An O atom (bonded to 2 In and 2 Zn; 3.12 Å from the defect) at an O vacancy holding two H (charge +2; as one H on metal and a hydroxyl; the missing O was bonded to 3 In and 1 Zn; nearest metals In at 2.0 Å, In at 2.3 Å, In at 2.4 Å, Zn at 2.4 Å and Zn at 3.0 Å) in non-crystalline InGaZnO4 was studied in DFT (r2SCAN) (remark: such values missed their lab check; a learned potential made the glass), where its ¹⁷O NMR quadrupolar coupling parameter C_Q equals 4.04 MHz and its η (EFG) equals 0.69.